Computed values

When solid C10H32Si6 (SMILES C[SiH]1[Si](C)(C)[Si](C)(C)[SiH](C)[Si](C)(C)[Si]1(C)C) (crystalline molecular solid, P21/c symmetry, primitive-cell Z = 2) is calculated with rev-vdW-DF2, the ⟨Si–C⟩ is 1.901 Å, the mean Si-Si bond length is 2.353 Å, the closest approach of hydrogen atoms in different molecules is 2.22 Å, the shortest C···H contact between neighbouring molecules is 2.80 Å and the shortest Si···H contact between neighbouring molecules is 3.32 Å.
We ran rev-vdW-DF2 on solid C8H12Si (SMILES C=C[Si](C=C)(C=C)C=C) (molecular crystal, space group Pbca, 8 formula units per primitive cell) and found that its ⟨Si–C⟩ is 1.873 Å, its shortest C···H contact between neighbouring molecules is 2.82 Å, its closest approach of hydrogen atoms in different molecules is 2.33 Å and its shortest Si···H contact between neighbouring molecules is 3.39 Å.